First-principles data

DFT (r2SCAN) run on Cs2Mn3S4 in Ibam finished: Néel temperature TN = 184 K, molecular-field ordering temperature = 1030 K
HSE06+SOC run on LaMg3As3 in P63/mmc, holes finished: max. power factor/τ (T = 300 K) = 6.8 ×10¹⁰ W/(m K² s), max. power factor/τ (T = 600 K) = 13 ×10¹⁰ W/(m K² s), max. power factor/τ (T = 900 K) = 28 ×10¹⁰ W/(m K² s)
r²SCAN with HSE06 band edges run on Zn4BeS5 in I-4m2, substitutional manganese on the zinc site, 4e site, x = 0, y = 0, z = 0.2, in the growth limit that most favours the defect (remark: further charges may be stable) finished: formation energy E_f of the defect with charge +2 for a Fermi level at the top of the valence band = 0.78 eV, formation energy E_f of the defect with charge 0 for a Fermi level at the top of the valence band = 0.16 eV
DFT (r2SCAN) run on a-Si3N4, substitutional chromium on the silicon site, site-averaged (remark: the same calculation in HSE06 failed its lab check in oxides; a learned potential made the glass) finished: donor level (+/0) above Ev = 0.20 eV, transition level (+/−) above Ev = 0.84 eV
DFT (r2SCAN) run on Nb4AuIn in Cmmm finished: principal EFG component Vzz at the Au site = 25.1 ×10²¹ V/m², quadrupole asymmetry parameter for gold = 0.82, Au quadrupolar coupling constant CQ (absolute value) = 333 MHz, highest ν_NQR(Au) = 184 MHz
r²SCAN with HSE06 band edges run on Sr2TaN3 in C2/c, nitrogen self-interstitial, in the growth limit that most favours this defect finished: formation energy E_f of the defect with charge +3 for a Fermi level at the top of the valence band = 0.37 eV, formation energy E_f of the defect with charge +2 for a Fermi level at the top of the valence band = 0.62 eV
r²SCAN with HSE06 band edges run on cassiterite (SnO2), substitutional niobium on the tin site (remark: further charges may be stable) finished: donor level (+/0) below Ec = 0.09 eV
DFT (r2SCAN) run on ScIr4CuGa2 in P4/mmm finished: principal EFG component Vzz at the Ir site = -4.47 ×10²¹ V/m², quadrupole asymmetry parameter for iridium = 0.55
r²SCAN with HSE06 band edges run on BaCa2Si3O9 in P-1, Ba on Ca's site, site 2i at 0.27 0.22 0.49, in the growth that favours it most finished: formation energy with the Fermi level at midgap = 0.36 eV
r²SCAN with HSE06 band edges run on Ba3HfF10 in Cmcm, interstitial Ba, in the growth that favours it most (remark: further charges may be stable) finished: formation energy with the Fermi level at midgap = 0.72 eV
r²SCAN+rVV10 run on RbIrH2Cl8 in P-1 finished: principal EFG component Vzz at the Ir site = 22.5 ×10²¹ V/m², quadrupole asymmetry parameter for iridium = 0.25
r²SCAN+SOC run on RhPt4Cu7 in P-3m1 finished: magnetic anisotropy energy density = -0.35 MJ/m³, MCA energy = -0.34 meV per magnetic atom